| Formula | Space group | Functional | Remark | Maximum local moment m_max [μB] | Magnetic polarization J [T] | Energy of the lowest non-ferromagnetic order relative to the ferromagnetic state [meV per magnetic atom] |
|---|---|---|---|---|---|---|
| Hf3Ge7TcSiF32 | Pm | r2SCAN+rVV10 | the magnetic order is undecided | 3.46 | 0.09 | 0.0 |